Calculated properties

An In atom (neighbours O at 2.01, 2.14 and 2.23 Å; nearest metal Zn at 2.61 Å; 2.96 Å from the defect) with the most spin in its sphere at an O vacancy holding one H (charge 0; as H on metal; the missing O was bonded to 3 In and 1 Ga; nearest metals Ga at 1.9 Å, In at 2.6 Å, In at 2.6 Å, In at 3.2 Å and Ga at 3.2 Å) in amorphous InGaZnO4 of low density (5.53 g/cm³) was studied in HSE06 on r2SCAN geometries (remark: not checked against measurements; a learned potential made the glass; this method's Ga and In couplings were 30 to 70% too small in two measured radicals; the isotropic part lacks core polarization; this form is never the stable one in HSE06), where its isotropic ¹¹⁵In hyperfine coupling equals 4843 MHz, its principal ¹¹⁵In hyperfine value (smallest in size) equals 4736 MHz, its principal ¹¹⁵In hyperfine value (middle in size) equals 4741 MHz and its principal ¹¹⁵In hyperfine value (largest in size) equals 5052 MHz.
Within r2SCAN+rVV10, the band of the Si-O stretch of OH bonded to Si (mixed with the motion of the slab's own bonds; 4 modes per cell) at the reacting site before the step O-H* + SiMe3(NMe2) → O-SiMe2(NMe2)* + CH4 on amorphous SiO$_2$ slab bearing 4.1 OH per square nanometer of surface (1.5 nm² surface cell) (remark: not checked against measurements; one small patch, and a learned potential made the glass) is found to have an infrared intensity (per cell, field normal to the surface) of 270 km/mol.